Calculated properties

hexagonal CoMnGe (P63/mmc), bismuth-for-cobalt substitution, 1 of 12 replaced by DFT (r2SCAN) (remark: doubtful) => substitution energy 2.88 eV
MgHf2In3 (Cmmm), Al substituting for Mg, 1 in 6 by rev-vdW-DF2 (remark: doubtful: it includes the strain energy of another functional's geometry) => substitution energy 0.04 eV
MnFe3Al4 (P4/mmm), Ni substituting for Fe (site 2 of 2), 1 in 12 by DFT-PBEsol => substitution energy -0.76 eV
TaIr3Al2 (P4/mmm), Ga substituting for Al, 1 in 8 by MACE-MPA-0 (machine-learned potential) => substitution energy 1.02 eV